Calculated properties

compound & space group & system & theory & remark & result \\
\hline
KSc$_2$Te$_4$ & P2/m & - & r2SCAN & - & formation energy -1.31 eV per atom \\
NaLa$_2$AuO$_6$ & P2$_1$/c & - & r2SCAN & - & shear modulus 51 GPa; Young's modulus 133 GPa \\
ReP$_3$(3 0 1) & Pnma & - & r2SCAN & - & surface energy 1.48 J/m² \\
La2Dy3Ge4 & P21/c & - & r2SCAN & - & volume 25.8 Å³ per atom \\
YSb3S6 & Pmn21 & - & TASK & - & theoretical excess of the least direct gap over the band gap in TASK 0.06 eV \\
Ba$_2$Pb & Fm-3m & start: HSE06 & G₀W₀@HSE06 with spin-orbit coupling & - & margin of the class by G0W0 0.42 eV; inversion energy by G0W0 (negative if inverted) 0.42 eV \\
Ca2LaN2 & R-3m & - & phonons alone in r²SCAN, at 300 K & - & mean free path of electrons at 300 K in r2SCAN, with any correction for spin-orbit coupling 31.3 nm; phonon-limited resistivity at 300 K in r2SCAN, with any correction for spin-orbit coupling 16.10 μΩ cm \\
ErPd5As & P4/mmm & (113) surface & r2SCAN & - & work function 4.54 eV \\
SnTe$_2$(10-13) & P-3m1 & - & r²SCAN+rVV10 & - & surface energy 0.28 J/m² \\
ScAl(BO$_3$)$_2$ & R-3 & - & MPB, on r²SCAN with the gap of HSE06 & - & shortest wavelength at which a waveguide's dispersion is anomalous 547 nm \\
orthorhombic ZnB12C2 & No. 74 & (101) slab & r2SCAN & - & ionization energy 4.86 eV \\
Hg2CdS3 & C2 & (110) surface & r2SCAN & may be polar & surface energy 0.30 J/m² \\
Y$_5$Cu$_2$Bi & I4/mcm & - & r2SCAN & - & shear modulus 21 GPa; Young's modulus 58 GPa \\
LuS$_2$ & P-1 & - & r2SCAN & - & shear modulus 32.2 GPa; Young's modulus 80.9 GPa \\
LiSrAl$_2$ & Cmcm & spin-orbit: if heavy & r2SCAN & - & phonon-limited resistivity at 300 K along the best direction in r2SCAN, with any correction for spin-orbit coupling 27.58 μΩ cm; ratio of the highest to the lowest resistivity by direction in r2SCAN, with any correction for spin-orbit coupling 1.25; phonon-limited resistivity at 77 K by Ziman's formula in r2SCAN, with any correction for spin-orbit coupling 5.22 μΩ cm; rise of the phonon-limited resistivity with temperature at 300 K 0.366 % per K; Drude lifetime of the electrons at 300 K in r2SCAN, with any correction for spin-orbit coupling 10.1 fs; plasma energy in r2SCAN, with any correction for spin-orbit coupling 3.92 eV \\
TlGeTe$_2$(1 0 0) & P2$_1$/c & - & r²SCAN+rVV10 & - & surface energy 0.24 J/m² \\